Calculated properties

DFT (r2SCAN) predicts that Bi3AlSb2O11 [Pc, No. 7] has an enthalpy of formation of -1.75 eV/atom.

DFT (r2SCAN) gives Na3Ga3Te2O12 [Ia-3d, No. 230] an enthalpy of formation of -1.75 eV/atom.

r²SCAN+rVV10 gives RbCuPu2Se4 [Cmcm, No. 63] an enthalpy of formation of -1.57 eV/atom.

DFT (r2SCAN) predicts that Sc2Rh5GeB2 [P4/mbm, No. 127] has an enthalpy of formation of -0.92 eV/atom.

DFT (r2SCAN) predicts that Ce5Mg8Ge8 [C2/m] has an enthalpy of formation of -0.65 eV/atom.

r²SCAN+rVV10 predicts that TlPdCl6 [C2/m, No. 12] has an enthalpy of formation of -0.74 eV/atom.

DFT (r2SCAN) predicts that Cs8Ga11Cl [R-3c] has an enthalpy of formation of -0.44 eV/atom.

r²SCAN+rVV10 gives C15H13N3OS2 [P-1, No. 2] an enthalpy of formation of -0.07 eV/atom.

DFT (r2SCAN) predicts that Sc4CoRh2Ga [R-3m, No. 166] has an enthalpy of formation of -0.75 eV/atom.

DFT (r2SCAN) gives FePd9Ag2 [P4/mmm, No. 123] an enthalpy of formation of -0.08 eV/atom.

DFT (r2SCAN) gives YAcCo4B4 [P4/mmm, No. 123] an enthalpy of formation of -0.44 eV/atom.

DFT (r2SCAN) gives ScPd4Au [Cmmm] an enthalpy of formation of -0.62 eV/atom.

DFT (r2SCAN) gives GdYAg2O4 [P-3m1, No. 164] an enthalpy of formation of -2.43 eV/atom.

DFT (r2SCAN) predicts that Ti5IrPt4 [P4/mmm] has an enthalpy of formation of -0.97 eV/atom.

r²SCAN+rVV10 gives C8H24N2O4S [P42/nmc] an enthalpy of formation of -0.37 eV/atom.

r²SCAN+U gives MgMn2AsO4 [C2/c, No. 15] an enthalpy of formation of -1.69 eV/atom.

DFT (r2SCAN) predicts that Ba4Nd2Cu2O9 [P-4n2, No. 118] has an enthalpy of formation of -2.62 eV/atom.

DFT (r2SCAN) predicts that Pd2AsTe [P-6m2, No. 187] has an enthalpy of formation of -0.29 eV/atom.

r²SCAN+rVV10 gives Nb3Te4Se2 [P3m1, No. 156] an enthalpy of formation of -0.67 eV/atom.

r²SCAN+rVV10 gives C10H17NO5S [C2, No. 5] an enthalpy of formation of -0.42 eV/atom.

r²SCAN+U+rVV10 predicts that RbCuCoBr5 [C2/c, No. 15] has an enthalpy of formation of -0.88 eV/atom.

DFT (r2SCAN) predicts that Ce2PrSmN4 [P2/m, No. 10] has an enthalpy of formation of -1.68 eV/atom.

DFT (r2SCAN) predicts that ScHf2Ga2 [P4/mbm, No. 127] has an enthalpy of formation of -0.51 eV/atom.

DFT (r2SCAN) gives MgPdF4 [Cmmm, No. 65] an enthalpy of formation of -2.59 eV/atom.